Calculated properties

HISS predicts that ScLa2Y [I-4m2] (remark: doubtful: the average over energy may be far from the value at the Fermi level itself, and can even change the other way) has a density of states within about 0.2 eV of the Fermi energy of 1.561 states/eV per atom.
r²SCAN+SOC gives Ca$_{4}$Cu$_{3}$AuGa$_{2}$ [No. 8] ((001) biaxial strain, ε = +2%) a density of states within about 0.2 eV of the Fermi energy of 0.465 states/eV per atom, an energy difference ΔE with respect to the unstrained lattice of 6.174 meV per atom and a half-trace of the in-plane stress tensor (compression negative) of 2.215 GPa.
DFT-PBEsol gives TiAlH6 [R-3] (on the lattice of CrAlH6) a density of states within about 0.2 eV of the Fermi energy of 0.393 states/eV per atom, a spin polarization near the Fermi level of 94.64 % and a maximum local spin moment of 0.599 Bohr magnetons.
DFT (r2SCAN) gives NbW [No. 65] (at a pressure of 10 GPa) a density of states within about 0.2 eV of the Fermi energy of 0.584 states/eV per atom, an average Fermi velocity of 7.920 10⁵ m/s, an orientationally averaged unscreened plasma frequency of 8.396 eV and a direction-averaged ρλ of 6.641 10⁻¹⁶ Ω m².
SCAN+rVV10 gives TaRu5Si4 [P4/mmm] (at 4 GPa) a density of states within about 0.2 eV of the Fermi energy of 0.326 states/eV per atom.
vdW-DF-C09 predicts that MoCu [No. 38] has a density of states within about 0.2 eV of the Fermi energy of 0.629 states/eV per atom.
r²SCAN+SOC predicts that V2MoAu [P4/mmm] (on the lattice of Ti2MoAu) has a density of states within about 0.2 eV of the Fermi energy of 1.163 states/eV per atom and an average Fermi velocity of 2.395 10⁵ m/s.
DFT-PBEsol gives TiSe$_{2}$ [No. 136] a density of states within about 0.2 eV of the Fermi energy of 0.216 states/eV per atom.
WC gives AgSbSn [Amm2] a density of states within about 0.2 eV of the Fermi energy of 0.371 states/eV per atom, an average Fermi velocity of 9.864 10⁵ m/s, an orientationally averaged unscreened plasma frequency of 7.337 eV and a direction-averaged ρλ of 10.87 10⁻¹⁶ Ω m².
DFT (r2SCAN) gives Mg$_{5}$Y [No. 65] (sheared by +3.6% between the [001] and [100] axes) a density of states within about 0.2 eV of the Fermi energy of 0.548 states/eV per atom, an energy difference ΔE with respect to the unstrained lattice of 3.271 meV per atom and a shear component of the stress tensor of 1.209 GPa.
SCAN gives SrAu$_{2}$Sn [No. 166] a density of states within about 0.2 eV of the Fermi energy of 0.370 states/eV per atom and an average Fermi velocity of 9.485 10⁵ m/s.
LDA (VWN) predicts that P [P2/m] has a density of states within about 0.2 eV of the Fermi energy of 0.041 states/eV per atom.
rVV10 gives ZrSnSeTe$_{3}$ [No. 156] a density of states within about 0.2 eV of the Fermi energy of 0.559 states/eV per atom, a G$_{Hill}$ of 4.35 GPa, a polycrystalline Young's modulus (Hill) of 12.42 GPa, a C11 of 48.36 GPa, a C12 of 33.87 GPa and a C13 of 16.21 GPa.
OFR2 predicts that Co$_{3}$CuAl$_{2}$ [No. 99] ((001) biaxial strain, ε = +3%) has a density of states within about 0.2 eV of the Fermi energy of 0.718 states/eV per atom, a spin polarization near the Fermi level of -38.95 %, a maximum local spin moment of 1.528 Bohr magnetons, an energy difference ΔE with respect to the unstrained lattice of 8.789 meV per atom and a half-trace of the in-plane stress tensor (compression negative) of 4.317 GPa.
hybrid DFT (HSE06) gives Zr$_{3}$Mg [No. 47] a density of states within about 0.2 eV of the Fermi energy of 0.682 states/eV per atom, a G$_{Hill}$ of 36.64 GPa, a polycrystalline Young's modulus (Hill) of 93.70 GPa, a Poisson's ratio (Voigt–Reuss–Hill average) of 0.279, a speed of sound (longitudinal, polycrystalline) of 4.714 km s⁻¹ and a shear sound speed (polycrystalline) of 2.612 km s⁻¹.
hybrid DFT (HSE06) predicts that WPt$_{2}$ [No. 71] ((001) biaxial strain, ε = +3%) has a density of states within about 0.2 eV of the Fermi energy of 0.427 states/eV per atom, an average Fermi velocity of 6.933 10⁵ m/s, an energy difference ΔE with respect to the unstrained lattice of 50.52 meV per atom and a half-trace of the in-plane stress tensor (compression negative) of 17.03 GPa.
DFT-PBEsol predicts that Ga3AsSb2 [P-3m1] (on the lattice of In3AsSb2) has a density of states within about 0.2 eV of the Fermi energy of 0.564 states/eV per atom.
optB86b-vdW predicts that Mn$_{3}$Cu [No. 221] has a density of states within about 0.2 eV of the Fermi energy of 1.545 states/eV per atom, an average Fermi velocity of 2.287 10⁵ m/s, a spin polarization near the Fermi level of 37.25 % and a maximum local spin moment of 0.469 Bohr magnetons.
DFT (r2SCAN) predicts that Rh$_{3}$In$_{4}$ [No. 166] has a density of states within about 0.2 eV of the Fermi energy of 0.481 states/eV per atom.
hybrid DFT (HSE06) gives Mo$_{3}$Ru$_{5}$ [No. 187] a density of states within about 0.2 eV of the Fermi energy of 0.708 states/eV per atom.
vdW-DF-cx predicts that NiTaF$_{6}$ [No. 225] has a density of states within about 0.2 eV of the Fermi energy of 1.542 states/eV per atom, a spin polarization near the Fermi level of 4.32 % and a maximum local spin moment of 1.131 Bohr magnetons.
DFT-PBEsol predicts that CaTiPt$_{2}$Al [No. 119] has a density of states within about 0.2 eV of the Fermi energy of 0.885 states/eV per atom, a G$_{Hill}$ of 31.88 GPa, a polycrystalline Young's modulus (Hill) of 87.78 GPa, a C11 of 133.9 GPa, a C12 of 104.1 GPa and a C13 of 103.4 GPa.
DFT-PBEsol predicts that HgZnSn2Bi4 [I-4] has a density of states within about 0.2 eV of the Fermi energy of 0.141 states/eV per atom.
DFT (LDA) gives TaRh$_{3}$ [No. 194] a density of states within about 0.2 eV of the Fermi energy of 0.606 states/eV per atom.